First-principles data

monoclinic Na2MgGeO4 (Pc, monoclinic) by DFT (r2SCAN) → shear modulus 33 GPa, Young's modulus 86 GPa
trigonal Hf2CoCuGe2 (P3m1, trigonal) by DFT (r2SCAN) → shear modulus 91 GPa, Young's modulus 227 GPa
ZnGaPbBi3 (Imm2) by r²SCAN+rVV10 → shear modulus 16 GPa, Young's modulus 42 GPa
orthorhombic La6CoPb2 (Amm2, orthorhombic) by DFT (r2SCAN) → shear modulus 23 GPa, Young's modulus 58 GPa
TaPt3 (Pmmn) by r²SCAN+rVV10 → shear modulus 102 GPa, Young's modulus 274 GPa
rhombohedral Ti5C3As2 (R-3m, rhombohedral) by DFT (r2SCAN) → shear modulus 91 GPa, Young's modulus 236 GPa
orthorhombic TaReSi (Ima2, orthorhombic) by DFT (r2SCAN) → shear modulus 124 GPa, Young's modulus 324 GPa
hexagonal ThFe3Al2 (P6/mmm, hexagonal) by DFT (r2SCAN) → shear modulus 66 GPa, Young's modulus 165 GPa
rhombohedral Cu4HfTe4 (R3m, rhombohedral) by r²SCAN+rVV10 → shear modulus 25 GPa, Young's modulus 64 GPa
hexagonal ZrSi2 (zirconium disilicide) (P6422, hexagonal) by DFT (r2SCAN) → shear modulus 103 GPa, Young's modulus 247 GPa; vs measured: ZrSi2 (orthorhombic, Cmcm): Young's modulus = 270 GPa
Bi4As3Se (Pm) by r²SCAN+rVV10 → shear modulus 17 GPa, Young's modulus 45 GPa
tetragonal Ca8Y (I4/mmm, tetragonal) by DFT-PBEsol → shear modulus 8 GPa, Young's modulus 22 GPa
ZrTiAs2 (P4/mmm) by DFT (r2SCAN) → shear modulus 68 GPa, Young's modulus 170 GPa
cubic Zr7NbC8 (Fm-3m, cubic) by DFT (r2SCAN) → shear modulus 182 GPa, Young's modulus 437 GPa
monoclinic Pd8Ge2P (C2/m, monoclinic) by DFT (r2SCAN) → shear modulus 35 GPa, Young's modulus 99 GPa
orthorhombic La2PdCu5 (Cmcm, orthorhombic) by DFT (r2SCAN) → shear modulus 21 GPa, Young's modulus 59 GPa
orthorhombic Pd5Ga2Si (Pbam, orthorhombic) by DFT (r2SCAN) → shear modulus 42 GPa, Young's modulus 114 GPa
Zr3Si2 (P4/mbm) by DFT-PBEsol → shear modulus 94 GPa, Young's modulus 230 GPa
orthorhombic FeRh4Si2 (Pnma, orthorhombic) by DFT (r2SCAN) → shear modulus 81 GPa, Young's modulus 216 GPa
trigonal Rb3ScV2O8 (P-3m1, trigonal) by DFT (r2SCAN) → shear modulus 30 GPa, Young's modulus 76 GPa
monoclinic BaHCl3 (P21/m, monoclinic) by r²SCAN+rVV10 → shear modulus 6 GPa, Young's modulus 15 GPa
orthorhombic MnW17Se36 (Amm2, orthorhombic) by r²SCAN+rVV10 → shear modulus 35 GPa, Young's modulus 86 GPa
rhombohedral Zr5In2C3 (R-3m, rhombohedral) by DFT (r2SCAN) → shear modulus 98 GPa, Young's modulus 237 GPa
tetragonal ZnAl2S4 (zinc thioaluminate) (I-4, tetragonal) by r²SCAN+rVV10 → shear modulus 32 GPa, Young's modulus 81 GPa
cubic Y4RhAl (F-43m, cubic) by DFT (r2SCAN) → shear modulus 32 GPa, Young's modulus 83 GPa
tetragonal SrTaRh2 (P4/mmm, tetragonal) by DFT (r2SCAN) → shear modulus 44 GPa, Young's modulus 116 GPa
DyIrGe (Pnma) by DFT (r2SCAN) → shear modulus 70 GPa, Young's modulus 182 GPa
triclinic Fe2Al13 (P-1, triclinic) by DFT (r2SCAN) → shear modulus 57 GPa, Young's modulus 144 GPa
orthorhombic PdZnIn (Pnma, orthorhombic) by DFT (r2SCAN) → shear modulus 38 GPa, Young's modulus 102 GPa
tetragonal Mg23Zn8ReTe32 (P-42m, tetragonal) by r²SCAN+rVV10 → shear modulus 15 GPa, Young's modulus 40 GPa
rhombohedral Ga3O3(AsO4) (R3m, rhombohedral) by DFT (r2SCAN) → shear modulus 66 GPa, Young's modulus 175 GPa
orthorhombic Cu2MgIn2S5 (C2221, orthorhombic) by DFT (r2SCAN) → shear modulus 25 GPa, Young's modulus 68 GPa